Computed values

When a C-for-O substitution neighboring a Sn-for-Hf substitution in m-hafnium oxide (charge -1, spin 1/2, on the O site with 4 Hf at a mean 2.20 Å, about C1 symmetry, nucleus: Hf with 6 O at 2.06 to 2.27 Å and 1 C at 2.28 Å, 2.28 Å from the atom with the most spin) is calculated with r2SCAN on HSE06 geometries (remark: this charge is never the stable one), the Voronoi spin population of the atom is -0.003 electrons.